First-principles data

At the r2SCAN level, an O atom (bonded to 1 Ga and 2 Zn; 3.47 Å from the defect) at an O vacancy (charge 0; the missing O was bonded to 2 Ga and 2 Zn; nearest metals Ga at 1.4 Å, Ga at 1.6 Å, Zn at 2.3 Å, Zn at 2.8 Å and Zn at 2.9 Å) in amorphous Ga-Zn-O with Ga:Zn = 1:1 (remark: such values missed their lab check; a learned potential made the glass) shows a ¹⁷O QCC (C_Q) of -4.56 MHz and an asymmetry parameter η of the electric field gradient tensor of 0.63.

According to r²SCAN on r²SCAN+rVV10 geometries, intact adsorbed Si(nPr)Cl3 on SiO2 (amorphous, 4.1 surface OH per nm²) (adsorption density 0.69 nm⁻²) (remark: one small patch, and a learned potential made the glass; the surface is metastable, as it has a lower form) has a vacuum-level shift upon adsorption (vs. the adsorbate-free surface) of 0.29 eV.

At the rev-vdW-DF2 level, CCHCHCHC(a) → CHCHC(a) + CHC(a) on the ruthenium (0001) surface shows a C–C distance at the transition state (breaking bond) of 2.10 Å, an imaginary frequency of the transition state (magnitude, rigid slab) of 403 cm^-1, a total net Bader charge of the adsorbed species in the TS geometry of -1.22 e and a zero-point energy correction to the forward activation energy of -0.12 eV.

At the r2SCAN level, a substitutional carbon impurity at the oxygen site (CO) in c-indium sesquioxide (q = +2) (remark: such values missed their lab check, which had only other elements) shows an In 3d XPS binding energy shift from the pristine host (initial-state approximation, one atom 3.7 Å away from the defect center) of 1.16 eV.